DFT results

1. wurtzite gallium nitride in #186, point defect Mg_{i}, q = +2: hybrid DFT (HSE06) nearest-neighbor Mg–N distance (3 N atoms) 2.02 Å, k_stretch(Mg–N) for the 3 nearest N atoms 6.0 eV/Å², nearest-neighbor Mg–Ga distance (3 Ga atoms) 2.34 Å, k_stretch(Mg–Ga) for the 3 nearest Ga atoms 9.1 eV/Å², d(Mg–N) for the 4th–6th nearest N atoms 2.41 Å, radial spring constant between magnesium and the 4th to 6th closest nitrogen atoms -1.0 eV/Å²
2. wurtzite InN in P63mc, Mg on In's site, charge -1: hybrid DFT (HSE06) nearest-neighbor Mg–N distance (4 N atoms) 2.11 Å, k_stretch(Mg–N) for the 4 nearest N atoms 3.8 eV/Å²
3. wurtzite aluminum nitride, point defect Mg_{i}, q = +2: DFT (PBEsol) nearest-neighbor Mg–N distance (3 N atoms) 2.00 Å, k_stretch(Mg–N) for the 3 nearest N atoms 6.3 eV/Å², nearest-neighbor Mg–Al distance (3 Al atoms) 2.28 Å, k_stretch(Mg–Al) for the 3 nearest Al atoms 10.3 eV/Å², d(Mg–N) for the 4th–6th nearest N atoms 2.29 Å, radial spring constant between magnesium and the 4th to 6th closest nitrogen atoms -0.5 eV/Å²